Computed values

TiZr3Ba4O12 (Im-3m, no. 229) by HSE06 → magnetic moment per atom 0.00 μ_B/atom